[CHGNet 0.3.0 (machine-learned potential)] tetragonal TiO2 (titanium(IV) oxide) (P42/nmc, #137), at p = 7.5 GPa: enthalpy relative to the P21/c phase = 60.40 meV per atom